r²SCAN predicts that MgCdHgSe3 (P3m1) (+1.6% biaxial strain in the (11-20) plane) has a mean electron mass of 0.08 electron masses.
MACE-MPA-0 (machine-learned potential) predicts that NbO6SnSr2 (#123) has an elastic constant C44 of 54.68 GPa.
revTPSS predicts that C6Si5Sn (#146) (+1.6% biaxial strain in the (0001) plane) (remark: doubtful) has a mean electron mass of 0.38 electron masses.
PBEsol predicts that BP2Sc (#38) (at 4 GPa) has a lattice constant a of 16.84 Å, a lattice constant b of 5.295 Å, a lattice constant c of 5.283 Å, a density of 3.320 g/cm³, a mean distance to the nearest neighbour of 2.027 Å and a shortest distance from B to its first shell of neighbours of 1.826 Å.
PBE predicts that GeSbScTe4 (#67) (-0.8% biaxial strain in the (001) plane) has an energy relative to the unstrained cell of 0.983 meV/atom and a mean in-plane stress, positive in tension of -0.591 GPa.
LDA predicts that Li2NbBiO6 (R3) (-1% uniaxial strain along [0001]) has a volume of 11 Å³ per atom.
SCAN gives TiVO4 (I-4m2) (started as I-4m2) a density of states within about 0.2 eV of the Fermi level of 0.554 states/eV per atom, a spin polarisation near the Fermi level of 99.99 % and a largest spin moment on one atom of 1.057 μB.
PBE predicts that B2NP (#166) has a density of states within about 0.2 eV of the Fermi level of 0.248 states/eV per atom.
rev-vdW-DF2 gives D022 Al3Ta (#139) a density of states within about 0.2 eV of the Fermi level of 0.163 states/eV per atom and a mean Fermi velocity of 3.560 10⁵ m/s.
HSE06@PBE gives O5SbTa (#107) a calculated smallest direct gap of 3.659 eV.
GW (G0W0@PBE) predicts that Al2BaO6Zr (#123) has a calculated band gap of 3.0 eV.
r²SCAN predicts that Bi3Sn3Th2 (#166) (-3% uniaxial strain along [0001]) has a volume of 28 Å³ per atom.